r²SCAN predicts that In5AgMg6 [Cmmm, #65] has a states at the Fermi level per eV per atom of its element (Ag 4d) of 0.046, a states at the Fermi level per eV per atom of its element (In 5s) of 0.10 and a states at the Fermi level per eV per atom of its element (In 5p) of 0.46.
r²SCAN+rVV10 gives Cd2KCsP2 [P-3m1, #164] a hole mass (in the ab plane) of 0.28 m_e and a hole mass (along c) of 7.0 m_e.